monoclinic NaMnO2 (sodium manganese dioxide) (#13), -2.4% biaxial strain in the (010) plane by SevenNet-l3i5+D3(BJ) (machine-learned potential) -> strain energy E_s 9.151 meV/atom, average in-plane stress (tensile positive) -5.656 GPa
beta-InSe (P63/mmc), +1.6% biaxial strain in the (0001) plane by PBE+D3(BJ) -> strain energy E_s 3.350 meV/atom, average in-plane stress (tensile positive) 1.114 GPa
orthorhombic Nb2O5 (niobium pentoxide) (#55), +1.5% biaxial strain in the (001) plane, other dimensions held by PBE -> strain energy E_s 1.958 meV/atom, average in-plane stress (tensile positive) 1.227 GPa
tetragonal zirconia, +1.5% biaxial strain in the (001) plane by r2SCAN+SOC -> strain energy E_s 8.922 meV/atom, average in-plane stress (tensile positive) 8.260 GPa
orthorhombic GeSi2N4 (#74), -0.8% biaxial strain in the (001) plane by MACE-MPA-0 (machine-learned potential) -> strain energy E_s 2.131 meV/atom, average in-plane stress (tensile positive) -4.773 GPa
monoclinic RuO4 (ruthenium tetroxide) (#15), +0.8% uniaxial strain along [001] by r2SCAN+D3(BJ) -> strain energy E_s -0.017 meV/atom, tension-positive uniaxial stress 0.201 GPa
trigonal WMo3N4 (#164), +2% uniaxial strain along [1-100], other dimensions held by PET-MAD-S 1.6 (machine-learned potential) -> strain energy E_s 5.383 meV/atom, tension-positive uniaxial stress 8.624 GPa
ScLuO3 (P3m1), +0.8% biaxial strain in the (0001) plane by LDA -> strain energy E_s 1.424 meV/atom, average in-plane stress (tensile positive) 2.531 GPa